{"compound": "Cl-Si(100)(2×1) with one Si-Cl bond on each dimer atom", "system": "one impact of a neutral 35 eV Ar atom, incident along the normal, on a line that passes 1.91 Å from Si 1.2 Å below the top and 0.14 Å from Si 2.5 Å below the top, slab at 0 K, depths below the host's highest atom, negative above it", "method": "r2SCAN molecular dynamics", "remark": "the slab is thin for this impact; one trajectory, not a mean", "depth of the projectile (at 1 fs) [Å]": -4.56, "depth of the projectile (at 6 fs) [Å]": -3.91, "depth of the projectile (at 11 fs) [Å]": -3.26, "depth of the projectile (at 16.1 fs) [Å]": -2.61, "depth of the projectile (at 21.2 fs) [Å]": -1.96, "depth of the projectile (at 26.3 fs) [Å]": -1.31}
{"compound": "bare W(100)", "system": "one impact of a neutral 25 eV He atom, incident along the normal, on a line that passes 0.35 Å from W 1.5 Å below the top and 1.87 Å from W 3.1 Å below the top, slab at 0 K, depths below the host's highest atom, negative above it", "method": "r2SCAN molecular dynamics", "remark": "one trajectory, not a mean", "depth of the projectile (at 11.1 fs) [Å]": 0.58, "depth of the projectile (at 13.3 fs) [Å]": 0.39, "depth of the projectile (at 18.5 fs) [Å]": -0.61, "depth of the projectile (at 22.6 fs) [Å]": -1.65, "depth of the projectile (at 26.5 fs) [Å]": -2.70, "depth of the projectile (at 30.5 fs) [Å]": -3.75}